Simulation summary

According to HSE06 hybrid DFT, the (11-20) surface of Mg4IrPtIn2 [#187] (11.5 Å slab) (remark: doubtful: it includes the strain energy of another functional's geometry) has a surface energy per unit area of 1.10 J m-2.

At the r²SCAN+SOC level, the (11-20) surface of V2GaC [#194] (5.8 Å slab) (remark: doubtful: it includes the strain energy of another functional's geometry) shows a surface energy per unit area of 2.75 J m-2.

At the GGA-PBEsol level, the (11-20) surface of V2ZnN [R-3m] (7.1 Å film) shows a surface energy per unit area of 2.54 J m-2.

According to r2SCAN meta-GGA, the (001) surface of MnP-type NiSi [Pnma] (5.5 Å film) has a surface energy per unit area of 1.99 J m-2.

At the PET-MAD-S 1.6 (machine-learned potential) level, the (0001) surface of Sn2Se3 [#167] (6.5 Å slab) shows a surface energy per unit area of 0.09 J m-2.

According to GGA-PBEsol, the (100) surface of CsSrCl3 [#127] (11.6 Å slab) has a surface energy per unit area of 0.24 J m-2.

According to r²SCAN+rVV10, the (100) surface of ScTaO4 [#31] (7.8 Å slab) (remark: doubtful: it includes the strain energy of another functional's geometry) has a surface energy per unit area of 0.67 J m-2.

At the optB86b-vdW level, the (100) surface of SnGeO4 [Pmmm] (7.6 Å film) (remark: doubtful: it includes the strain energy of another functional's geometry) shows a surface energy per unit area of 2.05 J m-2.